ZrSr₂Si₃O₁₀ in P-1 by r²SCAN → density 4.41 g/cm³, energy above competing phases 79 meV/atom, cohesive energy 6.48 eV/atom
Hg₂CaSr₂ in I4/mmm by GGA-PBEsol → volume 32 Å³/atom
24R-SiC in R3m by r²SCAN → net magnetic moment 0.0 μB/atom
ZrSiTe in P4/nmm by r²SCAN → phonon-limited resistivity at 300 K 19 μΩ cm
PbTeF₆ in Fdd2 by r²SCAN → volume 15 Å³/atom
Ag₃Li₂H in P-3m1 by optB86b-vdW → volume 14 Å³/atom
Ag3HS2 in R-3m by r²SCAN → formation energy -0.1 eV/atom
InAuCl₄ in C2/c by HSE → calculated band gap 2.5 eV
ScSI in Pmmn by r2SCAN, averaged at 300 K → mean hole mass 0.48 mₑ
Tc5SiB2 in I4/mcm, wavelength: 633, thickness: 10 by GGA-PBEsol → least plasma energy over polarisations 3.14 eV, ratio of the second-greatest to the greatest of the three principal plasma energies 0.89, reflectance at 633 nm 61 %, plasmonic quality −ε1/ε2 at 633 nm 0.26, lightness L* 81, redness a* 0.00
FeYLa₂N₄ in Pmmm by r²SCAN → volume 15 Å³/atom
Na2LuInO4 in R-3m by the Bethe-Salpeter equation (on r2SCAN's bands) → binding energy of the lowest singlet exciton by the Bethe-Salpeter equation 0.317 eV, height of the first bright exciton above the lowest singlet 296 meV, height of the lowest singlet exciton above the lowest triplet 1.5 meV
Tl₂TeCl₆ in Fm-3m by r²SCAN → mean electron effective mass 0.59 m_e
PbNiLi₂ in F-43m by r²SCAN → density 7.61 g/cm³, energy above competing phases 85 meV/atom, cohesive energy 2.85 eV/atom, states at Fermi level 0.43 per eV per atom
Na₂SbH in Cmcm by r²SCAN → net magnetic moment 0.0 μB/atom
Cu₂ScSi₂ in I4/mmm by GGA-PBEsol → rise of pressure for each kelvin at fixed volume and 300 K by PBEsol 4.43 MPa/K